{"formula": "amorphous InGaZnO_x (In/Ga/Zn molar ratio 3/1/1)", "case": "In atom (bonded to 5 O; 3.40 Å from the defect) at an O vacancy holding one H (charge +1; as H on metal; the missing O was bonded to 2 In and 2 Zn; nearest metals Zn at 2.0 Å, In at 2.1 Å, In at 2.4 Å, Zn at 2.6 Å and Zn at 3.1 Å)", "xc": "LAK on r2SCAN geometries", "remark": "such values missed their lab check, which had only other elements; a learned potential made the glass", "nuclear quadrupole interaction constant C_Q(¹¹⁵In) [MHz]": 143}